Simulation summary

[LAK + defect scattering theory] IrAl (Pm-3m), O at a vacancy of Ir near Ir on Al's site (remark: not checked against measurements; spin-orbit coupling would change it): residual resistivity in the dilute limit = 127 μΩ cm per at.%
[HSE06-D3(BJ)//r2SCAN+rVV10] Si0.5Ge0.5(100)-(2×1), with one H on each dimer atom, etch step (*Ge)(*Si)GeF2 + HF(g) + H2O(g) → (*Ge)GeF3 + *SiH + H2O(g) (HF breaking the Ge-Si back bond, with H2O as the proton's relay; once the site has reacted with 1 HF), at the Ge that starts bonded to F at 1.75, F at 1.77, Si at 2.39 and Ge at 2.43 Å, whose 2.39 Å bond breaks, 1.22 nm² cell (remark: its k-points omit Γ, so the gap may be too wide; one random arrangement of the alloy): calculated gap of the thin slab with its surface states (before the step) = 2.13 eV, highest occupied level of the slab (before the step, relative to vacuum) = -5.65 eV, lowest unoccupied level of the slab (before the step, relative to vacuum) = -3.52 eV, calculated gap of the thin slab with its surface states (at the transition state) = 1.86 eV, calculated gap of the thin slab with its surface states (after the step, with any gaseous product gone) = 2.24 eV, highest occupied level of the slab (after the step, with any gaseous product gone, relative to vacuum) = -5.91 eV
[rev-vdW-DF2] ZrS2 monolayer on a polar CuBiP2S6 monolayer, √3×√3 on 1×1 coincidence cells with 30° rotation, polar layer strained, dipole flipped from away from ZrS2 to toward it (remark: not checked against measurements): change in energy = -1.16 meV/Å², change in the electrostatic potential step (vacuum above minus below) = 0.613 V, change in the valence band offset (ZrS2's edge minus the polar layer's) = -0.313 eV, change in the mean electrostatic potential at ZrS2's atoms relative to the polar layer's = 0.350 V
[DFT-r2SCAN] amorphous indium gallium zinc oxide with an atomic ratio of In:Ga:Zn = 2:3:1, O atom (bonded to 2 In, 1 Ga and 1 Zn; 3.45 Å from the defect) at an O vacancy (charge 0; the missing O was bonded to 2 In, 1 Ga and 1 Zn; nearest metals Zn at 1.4 Å, In at 1.8 Å, In at 2.3 Å, Ga at 2.7 Å and Ga at 3.8 Å) (remark: not checked against measurements; a learned potential made the glass; with the core hole its sign may differ): initial-state O 1s binding-energy shift (relative to its element's mean in the defect-free film) = -0.06 eV, initial-state O 1s binding-energy shift (relative to the same atom without the defect) = -0.13 eV
[r2SCAN+rVV10] α-cristobalite SiO2(101) with single silanols (one OH per surface Si) at 4.9 per nm², reaction O-WCl4* + BEt3 → O-WEtCl3* + BEt2Cl (ligand swap with a co-reactant; following O-H* + WCl5 → O-WCl4* + HCl; the grafted W is bonded to one O and one OH of the surface), 1.63 nm² surface cell (remark: not checked against measurements; the reference surface relaxed to a lower form): adsorption energy before reaction (negative if bound) = -0.61 eV, reaction energy (from the separated reactants to the separated products) = 0.09 eV, reaction energy (from the separated reactants to the separated products, at the best site found) = -0.02 eV, reaction energy (from the separated reactants to the adsorbed products, before desorption) = -0.18 eV, desorption energy of the gaseous product = 0.27 eV
[DFT-r2SCAN] Si dangling bond back-bonded to three O atoms near the SiO2/Si(110) interface, 4.3 Å into the amorphous SiO2 from interface 2, total charge 0, reaction: Si-H + H′2 → Si-H′ + HH′ (remark: one path at one site in one model; the same calculation in HSE06 missed its lab check): forward barrier = 2.42 eV, reverse barrier = 2.50 eV, reaction energy (final less initial state) = -0.09 eV
[PBEsol on HSE06 geometries] gallium nitride (GaN), fluorine incorporated on the nitrogen sublattice complexed with lithium incorporated on the gallium sublattice (FN–LiGa), charge +1, spin 1/2, about Cs symmetry, nucleus: Ga with 4 N at 1.92 to 1.96 Å, 1.95 Å from the atom with the most spin, mean of 2 alike (remark: the isotropic part lacks core polarization): isotropic ⁶⁹Ga hyperfine coupling a = -63.9 MHz, axial ⁶⁹Ga hyperfine coupling b (A∥ = a + 2b) = 2.02 MHz
[rev-vdW-DF2//r2SCAN+rVV10] bulk AgCl (Fm-3m), etch reaction AgCl(s) + THF(g) → AgCl(THF)(g) (remark: only r2SCAN+rVV10 has a lab check's verdict): overall reaction energy per atom removed = 1.06 eV
[DFT-r2SCAN] niobium trialuminide (NbAl3) (I4/mmm), D0₂₂, uniaxial deformation normal to (110) with the transverse lattice clamped: true tensile stress (at 1.2% tensile strain) = 3.80 GPa, true tensile stress (at 3% tensile strain) = 8.76 GPa, true tensile stress (at 6% tensile strain) = 15.4 GPa, true tensile stress (at 9% tensile strain) = 20.3 GPa, true tensile stress (at 12% tensile strain) = 23.8 GPa, true tensile stress (at 15% tensile strain) = 26.2 GPa
[TASK on r2SCAN geometries] Si3Ge (P-4m2) with Sb on 0.521% of the Si sites (1.9×10²⁰ cm⁻³), ordered alloy, periodic array of neutral dopants, site beside 2 Si and 2 Ge, at the undoped r2SCAN lattice, site symmetry mm2, no spin-orbit coupling (remark: not checked against measurements; another form is close in energy, and other methods may prefer it): dopant scattering potential for electrons (rms matrix element times cell volume, between states 0.40 Å⁻¹ apart and 0.20 eV from the band edge) = 41 eV Å³
[TASK] gallium substituting for aluminum near the interface of amorphous Al2O3 on amorphous InGa3Zn2O8, z = 5.1 Å into a-Al2O3 (z = 0 at interface 1), bonding neighbors: 6 O (remark: one site in one model; one charge is only metastable; the glass itself may hold the carrier; the same calculation in HSE06 missed its lab check): transition level above valence band of amorphous InGa3Zn2O8 (+1/0) = -0.13 eV
[rev-vdW-DF2] amorphous InGaZnO4 surface with 6.9 OH groups per nm², band of the W-O stretch of OH bonded to Ga and W (one mode per cell) at the reacting site after the step O-WF5* + H2O → O-WF4(OH)* + HF (earlier: WF6 binds at O-H and loses F as HF), cell area 1.2 nm² (remark: not checked against measurements; one small patch, and a learned potential made the glass; the product may have lower forms): infrared intensity (per cell, field normal to the surface) = 8.7 km/mol
[RPBE + harmonic transition-state theory on rescaled r2SCAN geometries and vibrations] vanadium disilicide (VSi2) (P6_222), interstitial oxygen diffusion, parallel to the (001) plane, where diffusion is fastest, p(O2) = 1 bar, dilute limit, compound formation neglected (remark: not checked against measurements; a lower path may have been missed): log10 of the permeability in atoms/(m s) (100 °C) = 5.0, log10 of the permeability in atoms/(m s) (400 °C) = 10.4, log10 of the permeability in atoms/(m s) (800 °C) = 13.0
[LAK on r2SCAN geometries] amorphous indium gallium zinc oxide with an atomic ratio of In:Ga:Zn = 1:3:2, O atom (neighbours Ga at 1.82 Å (which has 4 O), Zn at 1.91 Å (4 O), Zn at 1.94 Å (4 O); 2.64 Å from the defect) at interstitial H (charge -1; as H on metal; nearest metals Zn at 1.6 Å, Ga at 1.9 Å, Ga at 2.7 Å, Zn at 2.7 Å and Zn at 3.6 Å) (remark: such values missed their lab check; a learned potential made the glass; usually not the lowest form at this charge): quadrupole coupling C_Q of ¹⁷O = 4.77 MHz, field-gradient asymmetry η = 0.82
[r2SCAN+rVV10//rev-vdW-DF2] reaction MoH2Cp2* → MoHCp2* + H* on Mo(110) precovered with 10.3 CO per nm², surface cell area 1.75 nm² (remark: the same calculation in rev-vdW-DF2 missed its lab check on clean surfaces' barriers; an adsorbate's ring lies on the surface, and has nearly left its metal; an adsorbed state may be short-lived): activation barrier from the adsorbed reactant = 0.96 eV
[DFT-HSE06] cubic diamond (carbon), sodium substitutional (NaC), charge 0, spin 3/2, about Td symmetry, nucleus: C with 4 C at 1.48 to 1.55 Å, 1.48 Å from the atom with the most spin, mean of 12 alike: isotropic ¹³C hyperfine coupling a = -7.41 MHz, axial ¹³C hyperfine coupling b (A∥ = a + 2b) = 0.51 MHz, net spin on the atom (in its Voronoi cell) = -0.002 electrons, net s spin on the atom (in its PAW sphere) = -0.003 electrons, net p spin on the atom (in its PAW sphere) = -0.011 electrons
[ωB97X-D3(BJ)] gas-phase reaction MoH2Cp2 + Si(NH2)(OSiH3)3 → MoH(NHSi(OSiH3)3)Cp2 + H2, second reactant: a molecular model of an amino group on oxide; surface modeled: silicon oxynitride: Mo-N distance (new bond in the first product) = 2.10 Å, Mo-N Mayer bond order (new bond in the first product) = 0.75, Hirshfeld charge on the Mo in the first product = 0.49 e, H-H distance (new bond in the second product) = 0.76 Å, H-H Mayer bond order (new bond in the second product) = 1.00
[r2SCAN+rVV10] Ru(0001) (clean surface), surface Ru atom (bonded to 9 Ru, and to Ru of the adsorbate; level with the adsorbate-free surface's top heavy atom; one of 3 alike) beside the adsorbed product of the step Ru(EtCp)2 → Ru(EtCp)* + EtCp*, surface coverage 0.99 nm⁻² (remark: the product may have lower forms): shortest bond length Ru-Ru = 2.58 Å, longest bond length Ru-Ru = 2.94 Å, bond length Ru-Ru (to the adsorbate) = 2.46 Å
[DFT-r2SCAN] HfO2:Lu (Pca2₁, 6.25% cation-site substitution, 1.56% of O sites vacant for charge balance), (111)-oriented film at +2% biaxial strain, single Hf30Lu2O63 special quasirandom structure (remark: not checked against measurements): lattice constant a = 5.299 Å, lattice constant b = 5.083 Å, lattice constant c = 5.117 Å
[HSE06 (partly with r2SCAN force constants) + T-matrix and Boltzmann transport] germanium (Ge), iridium substitutional (IrGe), defect charge -1, concentration 1e20 cm⁻³, carrier-phonon scattering not included (remark: the same calculation in r2SCAN missed its lab check on dopants that give free carriers; rough, as its electronic state depends on the k-points; rough, as an atom is too loosely held to be harmonic; the force constants are rough): mean phonon-defect scattering rate from the mass change alone (0.5 THz) = 0.030 ns⁻¹, mean phonon-defect scattering rate from the mass change alone (1 THz) = 0.70 ns⁻¹, mean phonon-defect scattering rate from the mass change alone (1.5 THz) = 9.3 ns⁻¹, mean phonon-defect scattering rate from the mass change alone (2 THz) = 66 ns⁻¹, mean phonon-defect scattering rate from the mass change alone (3 THz) = 23 ns⁻¹, mean phonon-defect scattering rate from the mass change alone (4 THz) = 9.9 ns⁻¹
[r2SCAN ΔSCF] amorphous indium gallium zinc oxide with an atomic ratio of In:Ga:Zn = 2:1:2, In atom (with a share of the trapped electrons; neighbours O at 2.17, 2.21, 2.28, 2.29 and 2.33 Å; nearest metal In at 2.84 Å; 3.04 Å from the defect) at interstitial H (charge -1; as a hydroxyl; nearest metals Zn at 2.5 Å, In at 2.7 Å, In at 2.8 Å, In at 3.0 Å and Zn at 3.1 Å) (remark: not checked against measurements; a learned potential made the glass; metals trap two of the electrons, and in HSE06 such forms are almost never as stable as charge +1; includes a lasting rearrangement of the glass; without the cell's charged background, about 0.2 eV higher per unit of positive charge): core-level In 3d binding-energy shift (relative to its element's mean in the defect-free film) = 0.05 eV
[binary-encounter-Bethe (BEB) theory on G0W0 levels//ωB97X-D3(BJ)] gaseous Cr(OH)2, name: dihydroxochromium (remark: not checked against measurements): peak total electron-impact ionization cross section = 8.42 Å², electron energy at the peak of the ionization cross section = 93 eV
[DFT-r2SCAN] tantalum substituting for hafnium near the interface of amorphous HfO2 on amorphous SiO2, z = 0.1 Å into a-HfO2 (z = 0 at interface 2), bonding neighbors: 7 O (remark: one site in one model; the glass itself may hold the carrier; includes a wider rearrangement of the stack; not converged with the cell's size; the same calculation in HSE06 missed its lab check): transition level above valence band of amorphous HfO2 (-1/-3) = 3.91 eV
[rev-vdW-DF2] surface reaction CH3CH2CH2C_ads → CH3CH2CHC_ads + H_ads on single-crystal Rh(100) (remark: this method missed its lab check): activation barrier from the adsorbed reactant = 0.59 eV